PBE0-D3(BJ)//ωB97X-D3(BJ) predicts that the exit-channel complex of the protolysis Ni(CH₂CHCH₂)₂(g) + PH₃(g) → Ni(CH₂CHCH₂)(PH₂)(g) + CH₃CHCH₂(g) (S = 0) (remark: not checked against measurements) has an enthalpy at 298 K relative to the separated reactants of -56.6 kJ/mol.
r²SCAN-D4//ωB97X-D3(BJ) gives the product complex of the gas-phase protolysis Co(Me-amd)2 + HI → Co(Me-amd)I + HMe-amd (quartet; HMe-amd: N,N'-dimethylacetamidine, Me-amd: N,N'-dimethylacetamidinate) (remark: not checked against measurements) an enthalpy at 298 K relative to the separated reactants of -174.8 kJ/mol.